DFT results

Within PBEsol, Au substituting for Ni (site 3 of 3) in Co4PtNi3 (space group Pmma) (1 in 12) is found to have an electronic density of states near the Fermi level (within about 0.4 eV) of 1.155 states/eV per atom, a spin polarization near EF of -68.81 %, a total magnetic moment per cell of 36.79 μB and a largest local spin magnetic moment μ_spin of 1.776 μB.
A (10-11) film of Co2PtNi2 (about 9 Å thick (on the ordered crystal's own axes)) was studied in HSE06, where its total magnetic moment per atom equals 1.25 μ_B/atom.
The (001) surface of Zr2Ti2C3 (space group C2/m) (10.5 Å film) was studied in WC (remark: doubtful: it includes the strain energy of another functional's geometry), where its E_surf equals 2.27 J m⁻².
lanthanum silver tin germanide (LaAg₂SnGe) (space group No. 107) was studied in PBEsol, where its V/N equals 22.0 Å³ per atom.
Within HSE06, the (0 0 1) face of Au₅Cu₂ intermetallic (space group No. 15) (3.6 Å slab) is found to have a theoretical bandgap energy of 0.00 eV.
The (0 0 1) face of HgRbSbSe₃ (space group No. 14) (4.2 Å slab) was studied in PBEsol, where its ionization potential (IP) equals 4.74 eV.
tungsten rhenium selenide (WReSe₄) (space group No. 59) was studied in optB86b-vdW (remark: doubtful: it includes the strain energy of another functional's geometry), where its formation energy per atom equals -0.33 eV/atom.
Within MACE-MPA-0 (machine-learned potential), the (0 0 1) face of titanium niobium carbide (TiNb₄C₄) (space group No. 87) (8.9 Å slab) is found to have an E_surf of 1.98 J m⁻².
Within DD-PBE0, lithium barium calcium phosphide (Li₂BaCaP₂) (space group No. 12) is found to have a theoretical bandgap energy of 1.19 eV.
A substitutional cadmium impurity at the silicon site (Cd(Si)) in hafnium silicide (Hf₂Si) (space group No. 140) (x_Cd = 25%) was studied in rev-vdW-DF2, where its electronic density of states near the Fermi level (within about 0.4 eV) equals 0.667 states/eV per atom.
SrEuCa₁₂ intermetallic (space group No. 148) was studied in LDA (VWN), where its electronic density of states near the Fermi level (within about 0.4 eV) equals 1.589 states/eV per atom, its spin polarization near EF equals 14.24 % and its largest local spin magnetic moment μ_spin equals 6.884 μB.
Within SG4, the (112̄0) face of TiCu₂Al₄ intermetallic (space group No. 160) (7.0 Å slab) is found to have an electronic density of states near the Fermi level (within about 0.2 eV) of 0.580 states/eV per atom.